Calculated properties

According to r2SCAN+U, CoMnAsO6 (space group C2/c) has a Co root mean square displacement (1D RMSD) at 298 K of 0.063 Å, a Mn root mean square displacement (1D RMSD) at 298 K of 0.053 Å, an As root mean square displacement (1D RMSD) at 298 K of 0.053 Å and an O root mean square displacement (1D RMSD) at 298 K of 0.065 Å.